DFT results

| Compound | Space group | Theory | In-site bond length averaged over the 12 nearest neighbours [Å] |
|---|---|---|---|
| Pd₁₀ZnIn | C2/m, #12 | r2SCAN | 2.799 |